crystal, symmetry, case, measured, theory, remark, result
zb-GaN:Fe with Fe on 4.17% of cation sites, -, "stress-free, one quasi-random Ga46Fe2N48 cell", -, r2SCAN+rVV10, not checked against measurements, unit-cell dimension a 4.491 Å
zinc blende Al0.75Sc0.25N with C on 2.08% of the anion sites and O on 2.08% of the anion sites, -, "stress-free, one quasi-random Al36Sc12CN46O cell", -, LDA, not checked against measurements, unit-cell dimension a 4.461 Å
perovskite CaTiO3 with 2 Bi for Ca and 1 Ca vacancy in 8 formula units, -, "lowest arrangement found, stress-free, space group Pm, pseudocubic axes a ≤ b ≤ c", -, LDA, not checked against measurements, length of lattice vector a 3.779 Å; b 3.785 Å; unit cell parameter c 3.792 Å; volume per formula unit 54.23 Å^3
RuO2, No. 136, rutile-type structure, "a = 4.51, c = 3.11 Å (tetragonal)", r2SCAN, -, length of lattice vector a 4.479 Å; unit-cell parameter c 3.108 Å
polar orthorhombic HfO2 (space group 29) with cation-site Lu at 6.25% and compensating O vacancies on 1.56% of the O sublattice, -, "(111) film at +2% biaxial strain, one quasi-random Hf30Lu2O63 cell", -, r2SCAN, not checked against measurements, unit-cell dimension a 5.299 Å; lattice parameter b 5.083 Å; c lattice parameter 5.117 Å
B3-type GaN with cation-site occupancies of 25% Zn and 8.33% W, -, "stress-free, one quasi-random Ga32Zn12W4N48 cell", -, PBEsol, not checked against measurements, unit-cell dimension a 4.543 Å
rs-Al0.75Sc0.25N doped with 8.33 cation% Be and 8.33 anion% O, -, "stress-free, one quasi-random Al32Sc12Be4N44O4 cell", -, PBEsol, not checked against measurements, unit-cell dimension a 4.165 Å
rock salt GaN with Zn on 6.25% of the cation sites and W on 2.08% of the cation sites, -, "stress-free, one quasi-random Ga44Zn3WN48 cell", -, r2SCAN, not checked against measurements, unit-cell dimension a 4.233 Å